Compound & Symmetry & Method & Result \\
\hline
NbCu2 & I4/mmm & MACE-MPA-0 (machine-learned potential) & single-crystal elastic constant C44 94.87 GPa; ν_VRH 0.347; longitudinal acoustic velocity (polycrystalline average) 4.875 km/s; polycrystalline transverse sound velocity 2.361 km/s; Debye temperature from elastic wave velocities 326.9 K \\
C16H16N2Te4 & P-1 & HSE06+D3(BJ) & calculated band-gap energy 1.2 eV \\